Relaxed structures from a DFT study of the reaction SiH2Cl* → SiHCl* + H* (decomposition of an adsorbed fragment; the group's H moves to a surface Ge atom that is three or more bonds from its site, and its Si atom bonds to a surface Ge atom that is two bonds from its site) at the two atoms of one dimer (Ge-SiH2Cl and Ge-Cl) on otherwise clean Ge(001)-2×1

They can include metastable forms and reference structures, such as a clean host or a free molecule. Learned potentials proposed many of the starting structures, and made any amorphous part.

A slab (Cl2Ge112H34Si), relaxed in r2SCAN+rVV10 with the first 64 atoms held:
149
Lattice="16.001 0 0 0 16.001 0 0 0 25" pbc="T T F"
H 2 0.829 6
H 6 0.829 6
H 10.001 0.829 6
H 14.001 0.829 6
H 2 3.171 6
H 6 3.171 6
H 10.001 3.171 6
H 14.001 3.171 6
H 2 4.829 6
H 6 4.829 6
H 10.001 4.829 6
H 14.001 4.829 6
H 2 7.171 6
H 6 7.171 6
H 10.001 7.171 6
H 14.001 7.171 6
H 2 8.83 6
H 6 8.83 6
H 10.001 8.83 6
H 14.001 8.83 6
H 2 11.172 6
H 6 11.172 6
H 10.001 11.172 6
H 14.001 11.172 6
H 2 12.83 6
H 6 12.83 6
H 10.001 12.83 6
H 14.001 12.83 6
H 2 15.172 6
H 6 15.172 6
H 10.001 15.172 6
H 14.001 15.172 6
Ge 2 2 7
Ge 6 2 7
Ge 10.001 2 7
Ge 14.001 2 7
Ge 2 6 7
Ge 6 6 7
Ge 10.001 6 7
Ge 14.001 6 7
Ge 2 10.001 7
Ge 6 10.001 7
Ge 10.001 10.001 7
Ge 14.001 10.001 7
Ge 2 14.001 7
Ge 6 14.001 7
Ge 10.001 14.001 7
Ge 14.001 14.001 7
Ge 0 2 8.414
Ge 4 2 8.414
Ge 8.001 2 8.414
Ge 12.001 2 8.414
Ge 0 6 8.414
Ge 4 6 8.414
Ge 8.001 6 8.414
Ge 12.001 6 8.414
Ge 0 10.001 8.414
Ge 4 10.001 8.414
Ge 8.001 10.001 8.414
Ge 12.001 10.001 8.414
Ge 0 14.001 8.414
Ge 4 14.001 8.414
Ge 8.001 14.001 8.414
Ge 12.001 14.001 8.414
Ge 15.934 0 9.825
Ge 4.061 4.003 9.831
Ge 7.983 4 9.829
Ge 12.038 4.007 9.843
Ge 15.974 4.001 9.83
Ge 4.008 7.993 9.816
Ge 7.952 7.997 9.816
Ge 12.04 7.984 9.804
Ge 15.948 7.997 9.82
Ge 4.053 12.01 9.812
Ge 7.983 12.007 9.813
Ge 12.074 12.014 9.804
Ge 15.996 12.004 9.822
Ge 4.022 15.997 9.837
Ge 7.942 15.999 9.834
Ge 11.996 15.996 9.838
Ge 1.966 0.002 11.145
Ge 2.024 4.002 11.146
Ge 1.973 8.001 11.149
Ge 10.003 7.959 11.105
Ge 2.036 12.002 11.149
Ge 10.041 12.038 11.099
Ge 10.001 4.019 11.189
Ge 9.956 15.977 11.191
Ge 13.962 0.004 11.333
Ge 6.034 4.001 11.344
Ge 14.013 4.006 11.344
Ge 5.971 7.987 11.299
Ge 13.986 7.985 11.323
Ge 6.014 12.027 11.302
Ge 14.035 12.007 11.313
Ge 5.985 15.989 11.357
Ge 10.119 10 12.358
Ge 1.993 2.002 12.534
Ge 1.987 6 12.539
Ge 2.025 10.001 12.54
Ge 1.991 14.004 12.538
Ge 9.988 1.998 12.557
Ge 9.98 6.025 12.592
Ge 9.934 13.966 12.583
Ge 5.977 10.005 12.699
Ge 5.995 2 12.809
Ge 13.99 2 12.803
Ge 5.986 6.015 12.805
Ge 13.976 6.002 12.818
Ge 14.054 10.002 12.751
Ge 6.017 13.984 12.836
Ge 14.002 13.997 12.787
Ge 8.176 10.016 13.748
Ge 11.935 10.021 13.992
Ge 0.082 1.873 14.133
Ge 3.901 2.13 14.134
Ge 3.899 5.872 14.132
Ge 0.075 6.138 14.139
Ge 0.108 9.871 14.129
Ge 3.947 10.132 14.133
Ge 3.906 13.869 14.13
Ge 11.895 13.954 14.106
Ge 0.082 14.13 14.139
Ge 8.081 1.866 14.156
Ge 11.903 2.144 14.153
Ge 11.867 5.896 14.151
Ge 8.045 6.109 14.216
Ge 8.091 14.025 14.242
Ge 0.978 4.006 14.92
Ge 3.022 8.009 14.916
Ge 0.996 12.001 14.921
Ge 3.006 15.998 14.92
Ge 10.954 0.037 14.957
Ge 9.024 3.981 14.989
Ge 11.261 8.028 15.234
Ge 8.765 8.246 15.349
Ge 8.717 11.815 15.332
Ge 11.21 11.932 15.326
Ge 0.615 0.004 15.749
Ge 3.369 4.002 15.75
Ge 3.39 12.001 15.748
Ge 11.412 4.019 15.775
Ge 0.629 8.007 15.755
Ge 8.585 15.983 15.781
H 6.486 9.996 16.687
H 11.79 11.905 16.747
Si 7.972 10.025 16.83
Cl 12.038 8.173 17.28
Cl 8.392 10.034 18.848

A slab (Cl2Ge112H36Si), relaxed in r2SCAN+rVV10 with the first 64 atoms held:
151
Lattice="16.001 0 0 0 16.001 0 0 0 25" pbc="T T F"
H 2 0.829 6
H 6 0.829 6
H 10.001 0.829 6
H 14.001 0.829 6
H 2 3.171 6
H 6 3.171 6
H 10.001 3.171 6
H 14.001 3.171 6
H 2 4.829 6
H 6 4.829 6
H 10.001 4.829 6
H 14.001 4.829 6
H 2 7.171 6
H 6 7.171 6
H 10.001 7.171 6
H 14.001 7.171 6
H 2 8.83 6
H 6 8.83 6
H 10.001 8.83 6
H 14.001 8.83 6
H 2 11.172 6
H 6 11.172 6
H 10.001 11.172 6
H 14.001 11.172 6
H 2 12.83 6
H 6 12.83 6
H 10.001 12.83 6
H 14.001 12.83 6
H 2 15.172 6
H 6 15.172 6
H 10.001 15.172 6
H 14.001 15.172 6
Ge 2 2 7
Ge 6 2 7
Ge 10.001 2 7
Ge 14.001 2 7
Ge 2 6 7
Ge 6 6 7
Ge 10.001 6 7
Ge 14.001 6 7
Ge 2 10.001 7
Ge 6 10.001 7
Ge 10.001 10.001 7
Ge 14.001 10.001 7
Ge 2 14.001 7
Ge 6 14.001 7
Ge 10.001 14.001 7
Ge 14.001 14.001 7
Ge 0 2 8.414
Ge 4 2 8.414
Ge 8.001 2 8.414
Ge 12.001 2 8.414
Ge 0 6 8.414
Ge 4 6 8.414
Ge 8.001 6 8.414
Ge 12.001 6 8.414
Ge 0 10.001 8.414
Ge 4 10.001 8.414
Ge 8.001 10.001 8.414
Ge 12.001 10.001 8.414
Ge 0 14.001 8.414
Ge 4 14.001 8.414
Ge 8.001 14.001 8.414
Ge 12.001 14.001 8.414
Ge 4.027 0.003 9.838
Ge 7.946 0.003 9.835
Ge 11.996 0.007 9.836
Ge 15.939 0.001 9.824
Ge 4.053 3.991 9.812
Ge 7.982 3.994 9.813
Ge 12.071 3.987 9.806
Ge 15.993 3.998 9.824
Ge 4.015 8.008 9.818
Ge 7.958 8.005 9.818
Ge 12.044 8.014 9.801
Ge 15.955 8.003 9.819
Ge 4.061 11.999 9.832
Ge 7.977 12 9.828
Ge 12.025 11.992 9.842
Ge 15.976 12.001 9.831
Ge 1.969 0 11.146
Ge 2.034 4.002 11.148
Ge 10.039 3.961 11.104
Ge 1.978 8.002 11.149
Ge 10.013 8.039 11.104
Ge 2.024 12.003 11.148
Ge 9.962 0.019 11.191
Ge 9.99 11.979 11.19
Ge 13.964 0.004 11.325
Ge 6.013 3.974 11.303
Ge 14.03 3.995 11.316
Ge 5.976 8.02 11.305
Ge 13.991 8.01 11.315
Ge 6.03 12.002 11.348
Ge 14.004 11.996 11.333
Ge 5.989 0.007 11.361
Ge 10.115 6.001 12.359
Ge 1.99 2 12.534
Ge 2.026 6.003 12.542
Ge 1.989 10.003 12.538
Ge 1.993 14.004 12.54
Ge 9.948 14.003 12.54
Ge 9.927 2.03 12.588
Ge 9.953 9.963 12.577
Ge 5.979 5.996 12.696
Ge 6.015 2.016 12.837
Ge 14 2.003 12.792
Ge 14.051 6.001 12.755
Ge 5.996 9.989 12.814
Ge 13.996 9.997 12.8
Ge 6.01 14.003 12.819
Ge 14 14.004 12.786
Ge 8.174 5.993 13.752
Ge 11.929 5.98 13.995
Ge 0.084 1.868 14.139
Ge 3.902 2.129 14.129
Ge 11.89 2.059 14.114
Ge 3.952 5.869 14.133
Ge 0.109 6.127 14.129
Ge 0.081 9.86 14.142
Ge 11.871 10.01 14.094
Ge 3.901 10.129 14.13
Ge 3.908 13.87 14.134
Ge 11.887 13.965 14.091
Ge 0.079 14.127 14.138
Ge 8.073 9.939 14.195
Ge 8.107 14.089 14.152
Ge 8.084 1.98 14.253
Ge 0.997 3.997 14.919
Ge 3.026 7.991 14.915
Ge 0.978 11.994 14.921
Ge 3.007 15.999 14.922
Ge 10.897 0.011 14.984
Ge 11.201 4.078 15.331
Ge 8.708 4.194 15.336
Ge 8.711 7.781 15.349
Ge 11.211 7.946 15.251
Ge 8.698 12.019 15.367
Ge 11.194 11.988 15.369
Ge 3.391 3.999 15.746
Ge 3.368 11.999 15.748
Ge 0.631 7.988 15.757
Ge 0.615 15.997 15.752
Ge 8.535 15.998 15.771
H 6.476 5.999 16.712
H 11.787 4.104 16.75
Si 7.964 5.983 16.832
H 8.224 12.029 16.83
H 11.773 12.012 16.79
Cl 12.011 7.864 17.29
Cl 8.416 5.979 18.843

A slab (Cl2Ge112H34Si), relaxed in r2SCAN+rVV10 with the first 64 atoms held:
149
Lattice="16.001 0 0 0 16.001 0 0 0 25" pbc="T T F"
H 2 0.829 6
H 6 0.829 6
H 10.001 0.829 6
H 14.001 0.829 6
H 2 3.171 6
H 6 3.171 6
H 10.001 3.171 6
H 14.001 3.171 6
H 2 4.829 6
H 6 4.829 6
H 10.001 4.829 6
H 14.001 4.829 6
H 2 7.171 6
H 6 7.171 6
H 10.001 7.171 6
H 14.001 7.171 6
H 2 8.83 6
H 6 8.83 6
H 10.001 8.83 6
H 14.001 8.83 6
H 2 11.172 6
H 6 11.172 6
H 10.001 11.172 6
H 14.001 11.172 6
H 2 12.83 6
H 6 12.83 6
H 10.001 12.83 6
H 14.001 12.83 6
H 2 15.172 6
H 6 15.172 6
H 10.001 15.172 6
H 14.001 15.172 6
Ge 2 2 7
Ge 6 2 7
Ge 10.001 2 7
Ge 14.001 2 7
Ge 2 6 7
Ge 6 6 7
Ge 10.001 6 7
Ge 14.001 6 7
Ge 2 10.001 7
Ge 6 10.001 7
Ge 10.001 10.001 7
Ge 14.001 10.001 7
Ge 2 14.001 7
Ge 6 14.001 7
Ge 10.001 14.001 7
Ge 14.001 14.001 7
Ge 0 2 8.414
Ge 4 2 8.414
Ge 8.001 2 8.414
Ge 12.001 2 8.414
Ge 0 6 8.414
Ge 4 6 8.414
Ge 8.001 6 8.414
Ge 12.001 6 8.414
Ge 0 10.001 8.414
Ge 4 10.001 8.414
Ge 8.001 10.001 8.414
Ge 12.001 10.001 8.414
Ge 0 14.001 8.414
Ge 4 14.001 8.414
Ge 8.001 14.001 8.414
Ge 12.001 14.001 8.414
Ge 4.027 0.003 9.836
Ge 7.949 0.003 9.837
Ge 11.993 0.007 9.84
Ge 15.94 0.001 9.822
Ge 4.053 3.991 9.812
Ge 7.982 3.994 9.815
Ge 12.071 3.986 9.807
Ge 15.994 3.998 9.823
Ge 4.013 8.008 9.814
Ge 7.958 8.005 9.82
Ge 12.041 8.015 9.803
Ge 15.955 8.003 9.818
Ge 4.062 11.999 9.832
Ge 7.978 12 9.83
Ge 12.025 11.993 9.843
Ge 15.977 12.001 9.83
Ge 1.97 0.001 11.143
Ge 2.034 4.003 11.148
Ge 10.04 3.957 11.107
Ge 1.977 8.002 11.148
Ge 10.014 8.043 11.113
Ge 2.025 12.004 11.147
Ge 9.962 0.021 11.203
Ge 9.991 11.983 11.193
Ge 13.966 0.002 11.322
Ge 6.012 3.973 11.304
Ge 14.032 3.994 11.315
Ge 5.971 8.021 11.299
Ge 13.991 8.008 11.312
Ge 14.006 11.995 11.332
Ge 5.988 0.008 11.358
Ge 6.03 12.002 11.35
Ge 10.109 5.995 12.362
Ge 1.991 2.001 12.533
Ge 2.025 6.003 12.54
Ge 1.989 10.004 12.536
Ge 1.993 14.005 12.538
Ge 9.917 2.041 12.606
Ge 9.946 9.976 12.588
Ge 9.939 13.998 12.556
Ge 5.972 5.999 12.691
Ge 6.012 2.013 12.837
Ge 14.006 2.001 12.788
Ge 14.052 5.999 12.753
Ge 5.994 9.985 12.812
Ge 13.998 9.995 12.797
Ge 6.007 14.005 12.818
Ge 14.004 14.003 12.782
Ge 8.162 6 13.75
Ge 11.936 5.965 13.999
Ge 0.085 1.866 14.137
Ge 3.9 2.128 14.127
Ge 11.906 2.06 14.119
Ge 3.949 5.868 14.132
Ge 0.108 6.125 14.126
Ge 0.082 9.857 14.139
Ge 11.883 10.015 14.1
Ge 3.9 10.127 14.128
Ge 3.907 13.869 14.133
Ge 11.902 13.947 14.101
Ge 0.081 14.126 14.134
Ge 8.062 9.935 14.203
Ge 8.093 14.098 14.161
Ge 8.07 1.974 14.265
Ge 0.994 3.995 14.919
Ge 3.023 7.99 14.914
Ge 0.976 11.992 14.918
Ge 3.005 15.997 14.92
Ge 10.915 0.004 14.963
Ge 11.216 7.941 15.239
Ge 8.687 4.196 15.333
Ge 11.202 4.067 15.357
Ge 8.715 7.78 15.351
Ge 8.68 12.02 15.37
Ge 11.198 11.984 15.406
Ge 3.388 3.998 15.745
Ge 3.367 11.997 15.745
Ge 0.628 7.986 15.755
Ge 0.613 15.995 15.751
Ge 8.55 15.998 15.778
H 6.468 6.017 16.721
Si 7.957 5.986 16.833
H 8.189 12.029 16.828
Cl 12.017 7.858 17.278
Cl 8.419 5.98 18.842
